Formula; Symmetry; Case; Functional; Remark; Result
spinel silicon nitride; -; ε_biax = -2.4% in the (001) plane; GFN1-xTB (tight binding); -; "reciprocal of the direction-averaged inverse hole effective mass 0.848 m_e; E_strain 17.79 meV atom⁻¹; avg. in-plane stress (+ = tension) -13.72 GPa"
Ca2ZrTiO6; I4/m, tetragonal; -; WC; doubtful; reciprocal of the direction-averaged inverse hole effective mass 0.740 m_e
Sc4InGaN6; C2/m, monoclinic; -; DFT-PBEsol; -; reciprocal of the direction-averaged inverse hole effective mass 0.537 m_e
PbAl2HfO6; P4/mmm, tetragonal; at 6 gigapascals; DFT-r2SCAN; -; reciprocal of the direction-averaged inverse hole effective mass 0.461 m_e
GeSi2N4; Pm, monoclinic; ε_biax = +2.4% in the (001) plane; DFT (LDA); -; reciprocal of the direction-averaged inverse hole effective mass 1.043 m_e
α-Bi2SeO5; -; +1% uniaxial deformation along [001]; optB88-vdW; -; reciprocal of the direction-averaged inverse hole effective mass 1.654 m_e
Y2AsPO8; I-42d; -; DFT-PBEsol; doubtful; reciprocal of the direction-averaged inverse hole effective mass 3.711 m_e
lithium nitrate (LiNO3); R-3c, rhombohedral; -; DFT-r2SCAN; doubtful; reciprocal of the direction-averaged inverse hole effective mass 3.690 m_e
YSc3O6; R3, rhombohedral; +0.8% uniaxial deformation along [0001]; DFT-PBEsol; doubtful; reciprocal of the direction-averaged inverse hole effective mass 1.116 m_e
AlIn2GaS6; R3, rhombohedral; -; DFT-PBEsol; -; reciprocal of the direction-averaged inverse hole effective mass 0.632 m_e
lead fluorosilicate (PbSiF6); R-3, rhombohedral; ε_biax = +0.5% in the (10-10) plane; DFT (LDA); doubtful; reciprocal of the direction-averaged inverse hole effective mass 4.953 m_e
La2LuScO6; P-6m2, hexagonal; fixed Y2LuScO6 cell; DFT-PBEsol; -; reciprocal of the direction-averaged inverse hole effective mass 2.179 m_e